First-principles data

When a 2D form of ordered InTe0.25Se0.25S0.5 is calculated with PBE+D3(BJ) (remark: doubtful), the electron affinity χ is 4.5 eV. We ran HSE06@PBE on the (100) surface of tetragonal GaAlTeO6 (space group P-42_1m) (d_slab = 6.9 Å) and found that its electron affinity χ is 6.3 eV. We ran DFT-PBEsol on the (11-20) surface of CsLuS2 (space group R-3m) (4.0 Å film) and found that its electron affinity χ is 1.9 eV. We ran WC on a 2D form of MnPtSe2S2 and found that its electron affinity χ is 5.2 eV.